Calculated properties

With PBEsol, we obtain for D019 Ti3Ga (P63/mmc) (+1.5% biaxial strain in the (0001) plane) a lowest Γ-point phonon frequency excluding acoustic modes (imaginary reported as negative) of 130.2 1/cm.

With vdW-DF-C09, we obtain for ordered InTe₀.₅Se₀.₅ (R3m) a lowest Γ-point phonon frequency excluding acoustic modes (imaginary reported as negative) of 36.38 1/cm.

Calculations on Ag2SeBr6 (Fm-3m) with PET-OMAD-S (machine-learned potential) yield a lowest Γ-point phonon frequency excluding acoustic modes (imaginary reported as negative) of -88.21 1/cm.

With GFN1-xTB (tight binding), we obtain for 3C-SiC (F4̄3m) (-1.5% uniaxial strain along [110]) a lowest Γ-point phonon frequency excluding acoustic modes (imaginary reported as negative) of 687.7 1/cm.

With r2SCAN, we obtain for RuCoAl₂ (Fm3̄m) (-2.4% uniaxial strain along [111]) a lowest Γ-point phonon frequency excluding acoustic modes (imaginary reported as negative) of 236.3 1/cm.

With LDA, we obtain for GaAl₂P₃ (P3m1) (-0.8% biaxial strain in the (0001) plane) a lowest Γ-point phonon frequency excluding acoustic modes (imaginary reported as negative) of 80.71 1/cm and a ⟨ε∞⟩ of 9.039.

With PBE, we obtain for a sheet of CdCl2 (+2% uniaxial strain in its plane, at right angles to a shortest lattice vector) a lowest Γ-point phonon frequency excluding acoustic modes (imaginary reported as negative) of 112.8 1/cm.

With r2SCAN, we obtain for HfC (P6₃mc) (-1.5% biaxial strain in the (0001) plane) a lowest Γ-point phonon frequency excluding acoustic modes (imaginary reported as negative) of 65.83 1/cm.

With vdW-DF-cx, we obtain for ZrMoN₂ (P6̄m2) a lowest Γ-point phonon frequency excluding acoustic modes (imaginary reported as negative) of 122.3 1/cm.

Calculations on SnSi₂Ge₃ (P3m1) (-0.5% uniaxial strain along [0001]) with SevenNet-l3i5 (machine-learned potential) yield a lowest Γ-point phonon frequency excluding acoustic modes (imaginary reported as negative) of 53.51 1/cm.

Calculations on ordered Ge₀.₂₅Si₀.₇₅ (P4̄m2) (+3% biaxial strain in the (100) plane, other dimensions held) with PBEsol yield a lowest Γ-point phonon frequency excluding acoustic modes (imaginary reported as negative) of 125.3 1/cm.

With PET-OMat-S (machine-learned potential), we obtain for Na2HfVO4 (P4/mmm) a lowest Γ-point phonon frequency excluding acoustic modes (imaginary reported as negative) of -179.4 1/cm.

With LDA, we obtain for a sheet of MoTe2 (+1% biaxial strain in its plane) a lowest Γ-point phonon frequency excluding acoustic modes (imaginary reported as negative) of 119.1 1/cm.

With PBEsol, we obtain for rhombohedral Al₄C₃ (R3̄m) (+3% uniaxial strain along [0001]) a lowest Γ-point phonon frequency excluding acoustic modes (imaginary reported as negative) of 166.2 1/cm.

Calculations on B20 PtAl (P213) with PBE yield a lowest Γ-point phonon frequency excluding acoustic modes (imaginary reported as negative) of 91.27 1/cm.

With GFN1-xTB (tight binding), we obtain for GeSi₂ (C2/m) (+3.6% uniaxial strain along [100], other dimensions held) a lowest Γ-point phonon frequency excluding acoustic modes (imaginary reported as negative) of 90.79 1/cm.